## HgCd2MgTe4 [Amm2, orthorhombic]
HSE06 hybrid DFT results
theoretical direct gap E_g,dir: 1.215 eV

## Al2TeSe4 [I4/m, tetragonal], under biaxial strain of +1% in the (001) plane
TASK results
theoretical direct gap E_g,dir: 2.467 eV